Computed values

Q: What does r2SCAN give for a neutral vacancy on the zinc sublattice in GaMg<sub>6</sub>Zn (Amm2) (simulation box of 32 atoms)?
A: The mean outward NN displacement Δr around the defect is -0.002 Å and the largest displacement magnitude among host-lattice atoms is 0.055 Å.

Task: estimate the r2SCAN result for a neutral yttrium-on-indium antisite in C<sub>2</sub>InSnY<sub>4</sub> (P-6m2) (32-atom host supercell, chemical potentials taken from the elemental phases) (remark: doubtful).
Answer: E<sub>f</sub> 0.73 eV

Q: What does optB88-vdW give for a (11-20) slab of AlNZr<sub>2</sub> (R-3m) (film 6.4 angstroms in thickness)?
A: The theoretical bandgap energy is 0.00 eV.

Q: What does r2SCAN+SOC give for Al<sub>5</sub>Fe<sub>3</sub> (P4/mmm)?
A: The density of electronic states g(E) within roughly 0.2 eV on either side of the Fermi level is 0.531 states/eV per atom.

Task: estimate the HISS result for CaNbO<sub>7</sub>Si<sub>2</sub> (C2).
Answer: density of electronic states g(E) within roughly 0.4 eV on either side of the Fermi level 0.248 states/eV per atom

Q: What does PBEsol give for the (001) surface of GdNbO4 (I41/a) (8.3 Å film)?
A: The IP is 7.13 eV.

Q: What does AM05 give for an iron dopant on a rhodium site in Hf<sub>3</sub>In<sub>3</sub>Rh<sub>2</sub> (P-62m) (substitution level 1/6) (remark: doubtful: it includes the strain energy of another functional's geometry)?
A: The substitutional energy is 1.10 eV.

Q: What does LDA give for neutral hydrogen in an interstitial position in CuSe<sub>2</sub>Te<sub>2</sub> (P-1) (simulation box of 30 atoms)?
A: The density of electronic states g(E) within roughly 0.4 eV on either side of the Fermi level is 0.367 states/eV per atom.